Relaxed structures from a DFT study of C on Mg's site in MgZnSe2 (P-4m2)

They can include metastable forms and reference structures, such as a clean host or a free molecule. Learned potentials proposed many of the starting structures, and made any amorphous part.

A periodic cell (CMg11Se24Zn12, charge +2), relaxed in HSE06 with forces of up to 0.13 eV/Å left:
48
Lattice="-4.0806 -8.1612 -5.8158 4.0806 -8.1612 5.8158 -8.1612 4.0806 5.8158" pbc="T T T"
Zn -6.223 -6.222 -2.951
Se -6.184 -4.16 -1.587
Se -2.103 -4.207 -1.599
Se -2.082 -12.13 -1.54
Se -6.1 -8.183 -1.527
Se -2.054 -8.167 -1.473
Mg -4.119 -12.18 0.014
Mg 0.033 -8.164 0.046
Mg -4.141 -4.153 -0.044
Mg -8.214 -4.115 0.012
Mg -4.101 -8.209 0.075
Se -0.029 -14.684 1.191
Se -0.003 -1.655 1.184
Se -4.116 -2.078 1.446
Se -8.121 -6.148 1.496
Se -4.048 -6.137 1.535
Se -8.136 -2.047 1.461
Se 0.045 -10.236 1.584
Se 0.086 -6.077 1.554
Se -4.141 -10.233 1.651
Zn -10.14 -2.183 2.827
Zn -2.114 -1.95 2.813
Zn -2.027 -10.205 2.943
Zn -6.083 -6.103 2.914
Zn -1.994 -6.104 2.895
Zn -10.116 -6.003 2.862
Zn -6.123 -2.075 2.889
Zn -6.213 -10.102 2.985
Se -1.98 -3.992 4.187
Se -1.9 -8.143 4.296
Se -6.124 -4.078 4.297
Se -6.128 -0.039 4.302
Se -6.086 -8.112 4.358
Se -6.533 -12.238 4.604
Se 2.411 -8.151 4.604
Mg -4.031 -4.047 5.729
Mg -8.204 0.006 5.73
Mg -8.172 -8.17 5.768
C 4.062 -8.171 5.803
Mg -3.979 -8.141 5.792
Mg -4.078 -0.026 5.805
Mg 0.064 -8.109 5.926
Se -4.088 -6.076 7.295
Se -4.063 -2.061 7.34
Se -0.126 -6.04 7.399
Zn -6.038 -6.22 8.739
Zn -2.188 -6.176 8.793
Zn -6.026 -1.935 8.763

A periodic cell (CMg11Se24Zn12, charge +1, net moment 1 μB), relaxed in HSE06 with forces of up to 0.10 eV/Å left:
48
Lattice="-4.0806 -8.1612 -5.8158 4.0806 -8.1612 5.8158 -8.1612 4.0806 5.8158" pbc="T T T"
Zn -2.197 -6.09 -2.953
Zn -6.054 -6.008 -2.91
Se -2.045 -12.13 -1.519
Se -6.084 -8.103 -1.538
Se -2.063 -8.12 -1.488
Se -2.086 -4.104 -1.478
Se -6.281 -4.031 -1.439
Mg -4.095 -12.183 0.024
Mg 0.015 -8.125 0.025
Mg -4.166 -4.104 -0.004
Mg -0.018 -12.219 0.123
Mg -4.095 -8.206 0.063
Mg -8.327 -4.082 0.102
Se 0.005 -1.73 1.105
Se -0.066 -14.336 1.456
Se -8.116 -6.166 1.505
Se -4.045 -6.129 1.544
Se -8.238 -2.023 1.545
Se -4.132 -2.04 1.484
Se 0.012 -10.126 1.611
Se 0.103 -6.086 1.59
Se -4.128 -10.218 1.66
Zn -2.104 -1.876 2.81
Zn -6.078 -6.143 2.932
Zn -1.992 -6.069 2.915
Zn -10.086 -5.994 2.903
Zn -6.175 -2.087 2.884
Zn -2.03 -10.155 3.002
Zn -6.218 -10.123 2.973
Se -1.963 -3.942 4.192
Se -1.888 -8.084 4.346
Se -6.12 -4.096 4.295
Se -6.123 -0.059 4.287
Se -6.131 -8.148 4.378
Se -6.52 -12.399 4.478
Se 2.432 -8.275 4.489
C -8.164 3.614 5.443
Mg -4.022 -4.081 5.724
Mg -4.003 -8.191 5.793
Mg -8.165 -0.016 5.775
Mg -4.059 -0.019 5.765
Mg 0.139 -8.103 5.928
Se -4.087 -6.118 7.276
Se -4.051 -2.065 7.305
Se -0.02 -6.04 7.397
Zn -6.069 -6.209 8.727
Zn -2.104 -6.231 8.691
Zn -5.985 -1.919 8.759

A periodic cell (CMg11Se24Zn12), relaxed in HSE06 with forces of up to 0.10 eV/Å left:
48
Lattice="-4.0806 -8.1612 -5.8158 4.0806 -8.1612 5.8158 -8.1612 4.0806 5.8158" pbc="T T T"
Zn -2.125 -10.171 -2.892
Zn -6.026 -6.073 -2.874
Zn -2.201 -6.086 -2.933
Se -2.054 -12.211 -1.482
Se -6.154 -8.119 -1.478
Se -2.086 -8.123 -1.496
Se -2.106 -4.054 -1.491
Se -6.236 -4.037 -1.475
Mg -8.381 -3.96 -0.085
Mg -4.107 -12.181 0.019
Mg -4.111 -8.136 0.04
Mg -0.049 -8.135 0.005
Mg -4.16 -4.037 0.024
Mg -0.035 -12.303 0.094
Mg -8.166 -8.115 0.052
Mg -0.102 -4.034 0.099
Se -0.063 -14.4 1.464
Se -0.042 -10.182 1.526
Se -8.257 -6.013 1.476
Se -8.247 -1.987 1.524
Se -4.11 -1.994 1.548
Se -0.037 -1.96 1.533
Se -4.114 -10.171 1.592
Se -4.105 -6.083 1.551
Se -0.01 -6.115 1.555
Zn 1.96 -10.204 2.921
Zn -6.196 -6.054 2.866
Zn -2.053 -6.09 2.943
Zn -6.185 -2.063 2.888
Zn -2.034 -1.979 2.921
Zn -2.048 -10.165 2.95
Zn -6.09 -10.146 3.072
Se 2.193 -8.132 4.242
Se -6.171 -8.052 4.328
Se -6.151 -4.055 4.316
Se -2.055 -4.037 4.312
C -6.125 -11.745 4.375
Se -1.957 -8.123 4.353
Se -6.184 -0.047 4.37
Mg -4.085 -8.144 5.77
Mg 0.154 -8.126 5.845
Mg -4.087 -4.006 5.82
Se -4.136 -6.099 7.31
Se 0.012 -6.07 7.373
Se -4.026 -2.001 7.391
Zn -2.069 -6.571 8.439
Zn -6.102 -1.97 8.719
Se -3.328 -4.579 10.636

A periodic cell (CMg11Se24Zn12, charge -1, net moment 1 μB), relaxed in HSE06 with forces of up to 0.34 eV/Å left:
48
Lattice="-4.0806 -8.1612 -5.8158 4.0806 -8.1612 5.8158 -8.1612 4.0806 5.8158" pbc="T T T"
Zn -2.196 -10.184 -2.918
Zn -6.031 -6.096 -2.921
Zn -2.221 -6.056 -2.93
Se -2.064 -12.222 -1.494
Se -6.188 -8.131 -1.493
Se -2.086 -8.117 -1.523
Se -6.199 -4.052 -1.497
Se -2.086 -4.035 -1.488
Mg -4.12 -8.107 -0.014
Mg -0.077 -8.137 0.019
Mg -4.137 -4.025 0.014
Mg -8.297 -3.929 -0.038
Mg -0.059 -12.307 0.09
Mg -8.191 -8.118 0.069
Mg -0.109 -4.002 0.132
Se -0.049 -14.422 1.432
Se -0.034 -10.185 1.524
Se -4.093 -10.148 1.509
Se -4.133 -6.076 1.538
Se -8.273 -6.012 1.498
Se -0.084 -1.907 1.506
Se -0.031 -6.115 1.556
Se -8.241 -1.966 1.575
Se -4.133 -1.995 1.554
Zn -2.056 -10.179 2.918
Zn -6.22 -6.05 2.877
Zn -2.077 -6.103 2.934
Zn -6.182 -2.058 2.92
Zn -2.034 -2.018 2.908
Zn -6.072 -10.122 2.99
Zn 1.941 -10.094 3.014
Zn 2.008 -6.169 3.001
C -5.81 -11.605 4.318
Se -2.05 -8.143 4.335
Se -6.209 -8.05 4.305
Se -6.169 -4.059 4.334
Se -2.103 -4.062 4.335
Se 2.169 -8.135 4.401
Se -6.2 -0.057 4.381
Mg -4.149 -8.154 5.78
Mg 0.082 -8.135 5.793
Mg -0.035 -4.046 5.818
Mg -4.118 -4.021 5.866
Se -4.186 -6.123 7.326
Se -0.02 -6.092 7.366
Se -4.078 -2.002 7.415
Zn -2.109 -6.484 8.503
Se -2.801 -4.753 10.517

A periodic cell (CMg11Se24Zn12, charge -2, net moment 2 μB), relaxed in HSE06 with forces of up to 0.20 eV/Å left:
48
Lattice="-4.0806 -8.1612 -5.8158 4.0806 -8.1612 5.8158 -8.1612 4.0806 5.8158" pbc="T T T"
Zn -6.043 -6.103 -2.959
Zn -2.198 -6.063 -2.96
Zn -2.198 -10.2 -2.933
Se -2.078 -12.237 -1.493
Se -6.205 -8.133 -1.498
Se -2.076 -8.118 -1.54
Se -6.186 -4.071 -1.51
Se -2.079 -4.044 -1.506
Mg -8.339 -3.966 -0.107
Mg -4.12 -12.221 0.029
Mg -0.08 -8.152 0.021
Mg -4.12 -8.082 -0.048
Mg -4.127 -4.02 -0.009
Mg -0.049 -12.324 0.068
Mg -8.22 -8.123 0.063
Mg -0.094 -3.999 0.111
Se -0.04 -14.434 1.42
Se -0.039 -10.205 1.523
Se -4.09 -10.112 1.46
Se -4.139 -6.062 1.528
Se -0.053 -6.117 1.549
Se -8.261 -6.017 1.497
Se -0.11 -1.944 1.541
Se -8.223 -2.023 1.559
Se -4.134 -2.012 1.552
Zn -2.081 -10.197 2.899
Zn -2.091 -6.116 2.938
Zn -6.228 -6.008 2.877
Zn -6.186 -2.069 2.92
Zn -2.045 -2.056 2.936
Zn 1.974 -10.089 2.99
Zn -6.076 -10.027 2.976
Zn 1.988 -6.192 3.005
C -5.767 -11.415 4.304
Se -2.086 -8.163 4.326
Se -6.204 -7.964 4.308
Se 2.121 -8.146 4.403
Se -6.159 -4.052 4.355
Se -2.124 -4.093 4.369
Se -6.201 -0.124 4.383
Se -6.685 -12.927 4.708
Mg -4.168 -8.181 5.803
Mg 0.044 -8.14 5.791
Mg -4.13 -4.057 5.923
Se -4.149 -6.162 7.346
Se -0.041 -6.112 7.374
Se -4.091 -1.996 7.417
Zn -2.081 -6.312 8.716

A periodic cell (CMg11Se24Zn12, charge -3, net moment 1 μB), relaxed in HSE06 with forces of up to 0.14 eV/Å left:
48
Lattice="-4.0806 -8.1612 -5.8158 4.0806 -8.1612 5.8158 -8.1612 4.0806 5.8158" pbc="T T T"
Se -4.203 -6.331 -4.047
Zn -2.088 -10.274 -2.843
Zn -6.186 -6.002 -2.793
Zn -2.178 -6.044 -2.82
Se -1.841 -12.355 -1.457
Se -2.018 -8.158 -1.461
Se -6.256 -8.121 -1.428
Se -2.114 -3.979 -1.444
Se -6.38 -3.943 -1.414
Mg -3.958 -12.264 -0.061
Mg -8.656 -3.766 -0.115
Mg -4.116 -8.071 -0.048
Mg -4.219 -3.966 -0.021
Mg -0.027 -8.293 0.105
Mg -8.281 -8.077 0.106
Mg -0.099 -3.96 0.123
Se 0.016 -10.415 1.448
Se -3.986 -10.16 1.393
Se -0.06 -6.134 1.489
Se -4.12 -6.018 1.49
Se -8.279 -5.914 1.461
Se -4.141 -1.969 1.571
Se -8.265 -1.907 1.596
Se -0.048 -2.002 1.677
Zn -1.939 -10.184 2.841
Zn -6.239 -5.935 2.82
Zn -5.886 -10.131 2.914
Zn 1.902 -10.058 2.939
Zn 1.968 -6.184 2.925
Zn -2.07 -6.106 2.917
Zn -6.208 -1.985 2.944
Zn -2.043 -2.027 2.981
Se -6.123 -7.909 4.169
Se -2.071 -8.153 4.312
Se -6.16 -4 4.335
Se 2.125 -8.113 4.379
Se -2.059 -4.103 4.379
Se -6.227 -0.005 4.36
C -6.356 -11.057 4.559
Mg -7.765 -9.57 5.304
Mg -4.193 -8.105 5.759
Mg 0.056 -8.119 5.778
Mg -4.114 -4.027 5.88
Se -4.178 -6.112 7.317
Se -0.035 -6.094 7.355
Se -4.073 -1.988 7.379
Zn -2.096 -6.148 8.67
Se -2.644 -4.743 10.517

A periodic cell (CMg11Se24Zn12, charge -2), relaxed in HSE06 with forces of up to 0.26 eV/Å left:
48
Lattice="-4.0806 -8.1612 -5.8158 4.0806 -8.1612 5.8158 -8.1612 4.0806 5.8158" pbc="T T T"
Zn -2.179 -10.189 -2.935
Zn -6.095 -6.075 -2.94
Zn -2.235 -6.034 -2.913
Se -2.071 -12.235 -1.504
Se -6.205 -8.124 -1.508
Se -2.092 -8.111 -1.526
Se -6.229 -4.054 -1.476
Se -2.099 -4.012 -1.477
Se -10.481 -4.897 -1.113
Mg -4.135 -8.095 -0.031
Mg -0.084 -8.14 0.021
Mg -4.157 -4.025 0.007
Mg -8.332 -3.875 0.05
Mg -0.049 -12.306 0.068
Mg -8.214 -8.057 0.059
Mg -0.09 -3.98 0.11
Se -0.069 -14.398 1.45
Se -0.061 -10.191 1.527
Se -4.101 -10.143 1.459
Se -4.136 -6.074 1.541
Se -0.046 -6.105 1.545
Se -4.126 -1.999 1.548
Se -0.071 -1.893 1.496
Se -8.217 -6.002 1.558
Se -8.213 -1.943 1.685
Zn -6.128 -10.214 2.926
Zn -2.098 -10.203 2.91
Zn -6.202 -6.069 2.931
Zn -2.084 -6.116 2.933
Zn -2.015 -2.027 2.894
Zn 1.945 -10.073 2.994
Zn 1.998 -6.192 2.995
Zn -6.145 -2.052 2.967
Se -2.073 -8.163 4.325
Se -6.224 -8.085 4.274
Se -2.105 -4.071 4.333
C -5.674 -11.43 4.378
Se 2.18 -8.139 4.405
Se -6.161 -4.065 4.356
Se -6.197 -0.065 4.374
Mg -4.192 -8.26 5.756
Mg 0.075 -8.134 5.773
Mg -0.033 -4.073 5.823
Mg -4.12 -4.035 5.873
Se -4.263 -6.179 7.231
Se -0.091 -6.116 7.361
Se -4.118 -1.98 7.364
Zn -2.254 -6.36 8.552

A periodic cell (CMg11Se24Zn12, charge +2), relaxed in DD-RSH-CAM with forces of up to 0.15 eV/Å left:
48
Lattice="-4.0806 -8.1612 -5.8158 4.0806 -8.1612 5.8158 -8.1612 4.0806 5.8158" pbc="T T T"
Zn -6.218 -6.222 -2.949
Se -6.188 -4.16 -1.572
Se -2.103 -4.202 -1.583
Se -2.083 -12.135 -1.523
Se -6.1 -8.183 -1.51
Se -2.053 -8.168 -1.456
Mg -4.12 -12.179 0.014
Mg 0.033 -8.163 0.047
Mg -4.143 -4.153 -0.044
Mg -8.217 -4.115 0.013
Mg -4.1 -8.21 0.074
Se -0.029 -14.69 1.181
Se -0.003 -1.648 1.172
Se -4.112 -2.078 1.432
Se -8.14 -2.046 1.445
Se -8.126 -6.148 1.483
Se -4.05 -6.139 1.519
Se 0.084 -6.073 1.538
Se -4.14 -10.232 1.637
Se 0.043 -10.24 1.567
Zn -10.143 -2.182 2.83
Zn -2.11 -1.95 2.815
Zn -2.027 -10.205 2.943
Zn -6.085 -6.104 2.914
Zn -1.995 -6.104 2.895
Zn -10.122 -6.006 2.865
Zn -6.123 -2.074 2.887
Zn -6.213 -10.106 2.983
Se -1.981 -3.993 4.202
Se -1.896 -8.142 4.312
Se -6.124 -4.077 4.313
Se -6.127 -0.036 4.314
Se -6.086 -8.116 4.371
Se -6.54 -12.238 4.615
Se 2.418 -8.151 4.615
Mg -4.03 -4.048 5.73
Mg -8.203 0.009 5.729
Mg -8.172 -8.173 5.766
C 4.062 -8.169 5.803
Mg -3.978 -8.14 5.792
Mg -4.077 -0.027 5.805
Mg 0.067 -8.11 5.927
Se -4.087 -6.076 7.28
Se -4.064 -2.061 7.323
Se -0.119 -6.041 7.382
Zn -6.039 -6.215 8.738
Zn -2.184 -6.171 8.79
Zn -6.026 -1.938 8.763

A periodic cell (CMg11Se24Zn12, charge +1, net moment 1 μB), relaxed in DD-RSH-CAM:
48
Lattice="-4.0806 -8.1612 -5.8158 4.0806 -8.1612 5.8158 -8.1612 4.0806 5.8158" pbc="T T T"
Zn -2.197 -6.092 -2.951
Zn -6.06 -6.011 -2.908
Se -2.046 -12.131 -1.505
Se -6.082 -8.103 -1.523
Se -2.061 -8.122 -1.473
Se -2.089 -4.103 -1.463
Se -6.283 -4.032 -1.426
Mg -4.095 -12.18 0.023
Mg 0.016 -8.121 0.026
Mg -4.17 -4.103 -0.002
Mg -0.016 -12.215 0.116
Mg -4.093 -8.205 0.063
Mg -8.324 -4.085 0.105
Se 0.005 -1.738 1.094
Se -0.068 -14.327 1.442
Se -8.127 -6.167 1.496
Se -4.047 -6.13 1.53
Se -8.239 -2.022 1.53
Se -4.122 -2.039 1.475
Se -4.13 -10.218 1.647
Se 0.013 -10.125 1.595
Se 0.107 -6.083 1.58
Zn -2.089 -1.876 2.808
Zn -6.084 -6.145 2.931
Zn -1.993 -6.07 2.914
Zn -10.109 -5.997 2.895
Zn -6.172 -2.088 2.881
Zn -2.031 -10.155 2.999
Zn -6.224 -10.136 2.979
Se -1.963 -3.944 4.204
Se -6.121 -4.096 4.308
Se -6.119 -0.056 4.295
Se -6.129 -8.153 4.387
Se -1.885 -8.085 4.361
Se -6.521 -12.394 4.495
Se 2.436 -8.276 4.505
C -8.162 3.631 5.462
Mg -4.022 -4.077 5.723
Mg -4.004 -8.189 5.79
Mg -8.163 -0.024 5.768
Mg -4.057 -0.018 5.766
Mg 0.139 -8.105 5.928
Se -4.084 -6.115 7.255
Se -4.053 -2.064 7.288
Se -0.019 -6.04 7.379
Zn -6.065 -6.209 8.722
Zn -2.104 -6.226 8.689
Zn -5.98 -1.931 8.771

A periodic cell (CMg11Se24Zn12), relaxed in DD-RSH-CAM with forces of up to 0.15 eV/Å left:
48
Lattice="-4.0806 -8.1612 -5.8158 4.0806 -8.1612 5.8158 -8.1612 4.0806 5.8158" pbc="T T T"
Zn -2.124 -10.172 -2.89
Zn -6.028 -6.074 -2.876
Zn -2.199 -6.087 -2.931
Se -2.054 -12.21 -1.466
Se -6.154 -8.117 -1.464
Se -2.086 -8.123 -1.482
Se -2.106 -4.055 -1.474
Se -6.236 -4.037 -1.461
Mg -8.376 -3.966 -0.084
Mg -4.107 -12.18 0.019
Mg -8.17 -8.115 0.047
Mg -4.112 -8.137 0.04
Mg -0.048 -8.135 0.005
Mg -4.161 -4.038 0.026
Mg -0.035 -12.299 0.095
Mg -0.1 -4.038 0.1
Se -0.061 -14.395 1.449
Se -0.042 -10.179 1.515
Se -4.108 -6.084 1.538
Se -0.012 -6.118 1.543
Se -8.259 -6.015 1.46
Se -8.25 -1.986 1.506
Se -4.11 -1.993 1.534
Se -0.04 -1.972 1.526
Se -4.112 -10.171 1.578
Zn 1.966 -10.205 2.918
Zn -6.199 -6.056 2.867
Zn -2.055 -6.09 2.944
Zn -6.188 -2.061 2.889
Zn -2.038 -1.98 2.924
Zn -2.048 -10.162 2.952
Zn -6.098 -10.147 3.058
Se -6.172 -8.057 4.34
Se 2.205 -8.129 4.256
Se -6.153 -4.055 4.328
Se -2.057 -4.038 4.328
C -6.125 -11.762 4.38
Se -1.953 -8.121 4.37
Se -6.185 -0.041 4.381
Mg -4.085 -8.142 5.768
Mg 0.161 -8.126 5.845
Mg -4.09 -4.009 5.817
Se -4.135 -6.098 7.294
Se 0.017 -6.068 7.357
Se -4.031 -2.001 7.37
Zn -2.068 -6.548 8.451
Zn -6.103 -1.967 8.718
Se -3.328 -4.578 10.647

A periodic cell (CMg11Se24Zn12, charge -1, net moment 1 μB), relaxed in DD-RSH-CAM with forces of up to 0.14 eV/Å left:
48
Lattice="-4.0806 -8.1612 -5.8158 4.0806 -8.1612 5.8158 -8.1612 4.0806 5.8158" pbc="T T T"
Zn -2.192 -10.182 -2.922
Zn -6.039 -6.105 -2.926
Zn -2.211 -6.063 -2.928
Se -2.074 -12.216 -1.485
Se -6.19 -8.128 -1.471
Se -2.087 -8.12 -1.505
Se -6.189 -4.058 -1.493
Se -2.1 -4.043 -1.473
Mg -4.121 -8.107 -0.012
Mg -0.076 -8.139 0.022
Mg -4.142 -4.026 0.02
Mg -8.274 -3.935 -0.036
Mg -0.063 -12.304 0.086
Mg -8.195 -8.12 0.066
Mg -0.109 -4.01 0.122
Se -0.044 -14.406 1.428
Se -0.034 -10.188 1.517
Se -4.086 -10.15 1.487
Se -4.137 -6.079 1.526
Se -0.035 -6.113 1.546
Se -8.264 -6.013 1.478
Se -4.142 -1.993 1.54
Se -0.095 -1.938 1.511
Se -8.235 -1.967 1.554
Zn -2.059 -10.176 2.921
Zn -6.219 -6.051 2.881
Zn -2.083 -6.107 2.935
Zn -6.184 -2.056 2.925
Zn -2.048 -2.016 2.916
Zn -6.075 -10.11 2.963
Zn 1.946 -10.098 3.013
Zn 2.004 -6.169 3.003
C -5.785 -11.612 4.313
Se -6.207 -8.056 4.32
Se -2.099 -4.066 4.343
Se -2.057 -8.143 4.353
Se 2.153 -8.136 4.41
Se -6.17 -4.059 4.352
Se -6.194 -0.049 4.391
Mg -4.152 -8.146 5.787
Mg 0.076 -8.135 5.793
Mg -0.037 -4.047 5.816
Mg -4.116 -4.023 5.859
Se -4.181 -6.111 7.311
Se -0.021 -6.089 7.349
Se -4.084 -2.008 7.395
Zn -2.104 -6.466 8.509
Se -2.776 -4.726 10.545

A periodic cell (CMg11Se24Zn12, charge -2, net moment 2 μB), relaxed in DD-RSH-CAM with forces of up to 0.27 eV/Å left:
48
Lattice="-4.0806 -8.1612 -5.8158 4.0806 -8.1612 5.8158 -8.1612 4.0806 5.8158" pbc="T T T"
Zn -6.046 -6.105 -2.962
Zn -2.196 -6.065 -2.962
Zn -2.197 -10.197 -2.934
Se -2.079 -12.233 -1.479
Se -6.206 -8.13 -1.482
Se -2.075 -8.118 -1.526
Se -6.188 -4.074 -1.496
Se -2.08 -4.048 -1.492
Mg -8.34 -3.977 -0.107
Mg -0.079 -8.152 0.023
Mg -4.12 -8.083 -0.048
Mg -4.128 -4.02 -0.01
Mg -0.05 -12.321 0.068
Mg -8.222 -8.123 0.061
Mg -0.093 -4.002 0.109
Se -0.039 -14.426 1.407
Se -4.086 -10.114 1.443
Se -0.038 -10.205 1.511
Se -4.137 -6.062 1.513
Se -0.053 -6.117 1.536
Se -8.256 -6.022 1.488
Se -8.224 -2.027 1.537
Se -4.138 -2.011 1.537
Se -0.116 -1.959 1.535
Zn -2.08 -10.197 2.902
Zn -2.09 -6.116 2.939
Zn -6.224 -6.008 2.879
Zn -6.189 -2.071 2.919
Zn -2.052 -2.054 2.939
Zn 1.977 -10.091 2.991
Zn -6.074 -10.02 2.966
Zn 1.988 -6.19 3.006
C -5.758 -11.411 4.302
Se -2.087 -8.163 4.341
Se -6.204 -7.965 4.325
Se 2.112 -8.146 4.415
Se -6.159 -4.052 4.372
Se -2.124 -4.093 4.382
Se -6.201 -0.125 4.394
Se -6.677 -12.917 4.724
Mg -4.168 -8.177 5.804
Mg 0.043 -8.139 5.792
Mg -0.039 -4.061 5.843
Mg -4.129 -4.059 5.922
Se -4.147 -6.16 7.333
Se -0.043 -6.11 7.358
Se -4.094 -1.997 7.4
Zn -2.082 -6.303 8.722

A periodic cell (CMg11Se24Zn12, charge -3, net moment 1 μB), relaxed in DD-RSH-CAM with forces of up to 0.26 eV/Å left:
48
Lattice="-4.0806 -8.1612 -5.8158 4.0806 -8.1612 5.8158 -8.1612 4.0806 5.8158" pbc="T T T"
Se -4.205 -6.331 -4.047
Zn -2.084 -10.275 -2.84
Zn -6.195 -6.002 -2.791
Zn -2.173 -6.046 -2.82
Se -1.836 -12.358 -1.445
Se -2.017 -8.157 -1.45
Se -6.256 -8.118 -1.412
Se -2.116 -3.981 -1.43
Se -6.379 -3.942 -1.4
Mg -3.954 -12.267 -0.066
Mg -8.662 -3.777 -0.129
Mg -4.114 -8.072 -0.048
Mg -4.219 -3.965 -0.02
Mg -0.027 -8.292 0.103
Mg -8.28 -8.076 0.108
Mg -0.098 -3.96 0.122
Se 0.021 -10.408 1.436
Se -3.979 -10.164 1.372
Se -8.276 -5.915 1.449
Se -0.063 -6.133 1.473
Se -4.119 -6.019 1.476
Se -4.146 -1.967 1.557
Se -8.268 -1.913 1.568
Se -0.05 -2.018 1.677
Zn -1.938 -10.185 2.841
Zn -6.238 -5.937 2.82
Zn -5.883 -10.121 2.907
Zn 1.909 -10.06 2.942
Zn 1.966 -6.184 2.92
Zn -2.07 -6.106 2.918
Zn -6.214 -1.988 2.941
Zn -2.05 -2.025 2.984
Se -6.127 -7.91 4.188
Se -2.071 -8.155 4.327
Se 2.119 -8.109 4.39
Se -2.058 -4.102 4.392
Se -6.158 -4.001 4.351
Se -6.225 -0.01 4.375
C -6.364 -11.048 4.559
Se -6.729 -12.893 4.706
Mg -7.769 -9.568 5.314
Mg -4.192 -8.1 5.759
Mg 0.057 -8.119 5.777
Mg -4.112 -4.026 5.881
Se -4.172 -6.108 7.307
Se -0.037 -6.093 7.336
Se -4.069 -1.988 7.372
Zn -2.092 -6.148 8.676

A periodic cell (CMg11Se24Zn12, charge -2), relaxed in DD-RSH-CAM with forces of up to 0.37 eV/Å left:
48
Lattice="-4.0806 -8.1612 -5.8158 4.0806 -8.1612 5.8158 -8.1612 4.0806 5.8158" pbc="T T T"
Zn -2.178 -10.186 -2.937
Zn -6.098 -6.077 -2.942
Zn -2.233 -6.037 -2.915
Se -2.073 -12.23 -1.491
Se -6.204 -8.122 -1.492
Se -2.092 -8.111 -1.511
Se -6.227 -4.057 -1.463
Se -2.1 -4.015 -1.464
Se -10.481 -4.885 -1.102
Mg -4.135 -8.098 -0.03
Mg -0.084 -8.14 0.022
Mg -4.157 -4.024 0.007
Mg -8.331 -3.886 0.047
Mg -0.051 -12.305 0.068
Mg -8.217 -8.053 0.057
Mg -0.089 -3.982 0.108
Se -0.069 -14.391 1.438
Se -4.1 -10.147 1.447
Se -0.06 -10.19 1.514
Se -4.134 -6.074 1.525
Se -0.046 -6.104 1.532
Se -4.128 -1.999 1.534
Se -0.075 -1.905 1.488
Se -8.21 -6.006 1.552
Se -8.213 -1.947 1.665
Zn -6.134 -10.206 2.917
Zn -2.097 -10.204 2.913
Zn -6.195 -6.072 2.934
Zn -2.083 -6.117 2.934
Zn -2.019 -2.025 2.897
Zn 1.948 -10.075 2.994
Zn 1.997 -6.189 2.996
Zn -6.146 -2.052 2.967
Se -2.074 -8.163 4.341
Se -6.224 -8.089 4.292
Se -2.106 -4.071 4.346
C -5.662 -11.428 4.375
Se 2.169 -8.138 4.416
Se -6.163 -4.066 4.37
Se -6.196 -0.065 4.386
Mg -4.191 -8.255 5.758
Mg 0.073 -8.134 5.773
Mg -0.033 -4.074 5.822
Mg -4.121 -4.037 5.871
Se -4.258 -6.175 7.221
Se -0.09 -6.115 7.344
Se -4.125 -1.981 7.343
Zn -2.248 -6.353 8.558

A periodic cell (CMg11Se24Zn12, charge -1, net moment 3 μB), relaxed in HSE06:
48
Lattice="-4.0806 -8.1612 -5.8158 4.0806 -8.1612 5.8158 -8.1612 4.0806 5.8158" pbc="T T T"
Zn -6.075 -6.082 -2.967
Zn -2.205 -6.068 -2.99
Zn -1.998 -10.164 -2.842
Se -2.082 -12.235 -1.498
Se -6.199 -8.107 -1.493
Se -2.063 -8.093 -1.522
Se -6.189 -4.063 -1.524
Se -2.113 -4.042 -1.547
Mg -8.333 -3.961 -0.116
Mg -4.125 -12.195 0.042
Mg -0.059 -8.151 0.042
Mg -4.115 -8.102 -0.026
Mg -0.082 -4.085 -0.039
Mg -4.139 -4.04 -0.017
Mg -0.041 -12.358 0.075
Mg -8.216 -8.14 0.079
Se -0.071 -14.507 1.42
Se -0.047 -10.22 1.514
Se -4.1 -10.116 1.491
Se -4.13 -6.07 1.526
Se -8.206 -6.014 1.493
Se -8.236 -2.016 1.545
Se -4.154 -2 1.512
Se -0.039 -6.088 1.56
Se -0.059 -2.177 1.715
Zn -2.077 -10.185 2.902
Zn -2.1 -6.122 2.922
Zn -6.191 -6.017 2.904
Zn -6.201 -2.092 2.9
Zn -6.089 -10.061 3
Zn 1.97 -10.074 2.96
Zn 2.016 -6.202 2.996
Zn -2.197 -1.992 2.989
C -5.825 -11.456 4.344
Se -2.097 -8.143 4.313
Se -6.212 -7.989 4.311
Se -2.096 -4.064 4.323
Se -6.156 -0.136 4.345
Se 2.107 -8.15 4.404
Se -6.155 -4.049 4.358
Se -6.732 3.355 4.798
Mg -4.171 -8.161 5.804
Mg 0.016 -8.101 5.778
Mg -4.116 -4.05 5.9
Se -4.14 -6.137 7.343
Se -0.069 -6.083 7.376
Se -4.084 -2.012 7.417
Zn -2.105 -6.287 8.732

A periodic cell (CMg11Se24Zn12, charge -1, net moment 1 μB), relaxed in HSE06 with forces of up to 0.10 eV/Å left:
48
Lattice="-4.0806 -8.1612 -5.8158 4.0806 -8.1612 5.8158 -8.1612 4.0806 5.8158" pbc="T T T"
Zn -2.19 -10.201 -2.916
Zn -6.049 -6.106 -2.929
Zn -2.223 -6.069 -2.922
Se -2.07 -12.232 -1.491
Se -6.196 -8.134 -1.494
Se -2.083 -8.129 -1.521
Se -6.205 -4.059 -1.509
Se -2.098 -4.051 -1.484
Mg -0.076 -8.153 0.018
Mg -4.123 -8.11 -0.022
Mg -4.152 -4.032 0.011
Mg -8.279 -3.933 -0.022
Mg -0.061 -12.308 0.092
Mg -8.192 -8.117 0.072
Mg -0.109 -4.03 0.12
Se -0.053 -14.416 1.442
Se -0.036 -10.193 1.535
Se -4.091 -10.145 1.502
Se -4.136 -6.084 1.537
Se -8.255 -6.017 1.513
Se -0.084 -1.948 1.515
Se -0.032 -6.13 1.56
Se -8.243 -1.968 1.577
Se -4.142 -1.999 1.55
Zn -2.067 -10.177 2.919
Zn -6.209 -6.05 2.892
Zn -2.083 -6.111 2.93
Zn -6.182 -2.06 2.921
Zn -2.045 -2.022 2.907
Zn -6.075 -10.096 2.973
Zn 1.938 -10.102 3.026
Zn 2.003 -6.186 3.011
C -5.812 -11.596 4.293
Se -2.061 -8.144 4.336
Se -6.206 -8.047 4.318
Se -6.166 -4.057 4.343
Se -2.106 -4.067 4.325
Se 2.174 -8.145 4.407
Se -6.191 -0.066 4.379
Mg -4.15 -8.147 5.797
Mg 0.076 -8.137 5.786
Mg -0.044 -4.046 5.818
Mg -4.113 -4.018 5.866
Se -4.188 -6.111 7.332
Se -0.037 -6.093 7.362
Se -4.082 -2.003 7.412
Zn -2.122 -6.468 8.518
Se -2.69 -4.791 10.579
